Simulation summary

HgCdSSe in R3m
functional: DFT (PBEsol)
lattice constant a: 4.237 angstrom
unit cell dimension c: 20.72 angstrom
theoretical density: 6.556 g cm⁻³
avg. NN distance rNN: 2.561 angstrom

Cd₂SSe in R-3m, -1.6% (0001) biaxial strain
functional: DFT (PBE)
lattice constant a: 3.911 angstrom
unit cell dimension c: 19.79 angstrom
theoretical density: 6.383 g cm⁻³
avg. NN distance rNN: 2.778 angstrom
minimum first-shell distance around Se: 2.834 angstrom
longest Se–neighbour distance in the first coordination sphere: 2.834 angstrom